interstitially incorporated O2 molecule in amorphous gallium-zinc oxide (Ga:Zn molar ratio of 1:5) by HISS (remark: a learned potential made the glass; not checked against measurements, and a related check on crystals missed) → standard deviation over sites beside voids of the effective correlation energy U 0.29 eV
an interstitial O2 molecule in amorphous In-Ga-Zn oxide (In:Ga:Zn = 4:1:1) by DD-PBE0 (remark: a learned potential made the glass; not checked against measurements, and a related check on crystals missed) → standard deviation over sites beside voids of the effective correlation energy U 0.43 eV
interstitially incorporated O2 molecule in amorphous indium-zinc oxide (In:Zn molar ratio of 2:1) by DFT-r2SCAN (remark: a learned potential made the glass; not checked against measurements, and a related check on crystals missed) → standard deviation over sites beside voids of the effective correlation energy U 0.44 eV
O2 molecule at an interstitial site in amorphous InGaZnO with an In:Ga:Zn ratio of 2:1:2 by DFT-HSE06 (remark: a learned potential made the glass; not checked against measurements, and a related check on crystals missed) → standard deviation over sites beside voids of the effective correlation energy U 0.17 eV